Simulation summary

| Formula | Space group | Case | Theory | Lowest optical phonon frequency at Γ (imaginary shown as negative) [cm-1] |
|---|---|---|---|---|
| GaAlNP | P3m1 | -1% biaxial strain parallel to (0001) | PET-OMAD-S+D3(BJ) (machine-learned potential) | 127.5 |
| tungsten(IV) oxide (WO2) | P42/mnm | fixed SnO2 cell | PW91 | -365.8 |